DFT results

crystal & symmetry & system & theory & mean atomic volume [Å^3/atom] \\
\hline
FeCo5 & Cmmm & - & r²SCAN & 11.0 \\
C$_{12}$H$_{10}$Cl$_{2}$ZnN$_{2}$O$_{4}$ & P-1, #2 & ε_[100] = -3%, uniaxial & rVV10 & 10.2 \\
MgRuCo$_{2}$C & P4/mmm, #123 & biaxially strained by -3% in the (001) plane & SevenNet-0 (machine-learned potential) & 11.1 \\
Co3Fe2Ni2 & Imm2 & at 15 GPa & MEAM (force field) & 10.6 \\
MnRhAsO & Pmmn, #59 & parallel (FM) spin order & r²SCAN & 17.7 \\
Cd$_{5}$ZnSSe$_{5}$ & P3m1, #156 & - & PBEsol & 26.7 \\
Pt2Al3 & P-3m1 & - & MEAM (force field) & 16.2 \\
TiPt$_{3}$Li$_{2}$ & Cmmm, #65 & - & PBEsol & 13.6 \\
Sr$_{2}$Si$_{3}$ & Cmcm, #63 & biaxially strained by +1.2% in the (001) plane & r²SCAN & 25.0 \\
Co5Cu3 & R-3m & - & PBEsol & 10.7 \\
NiRh$_{3}$Co$_{4}$ & P4mm, #99 & ε_[110] = -1.5%, uniaxial & PBEsol & 11.6 \\
Gd$_{2}$CN$_{2}$O$_{2}$ & P-3m1, #164 & biaxially strained by +0.75% in the (0001) plane & r²SCAN & 14.7 \\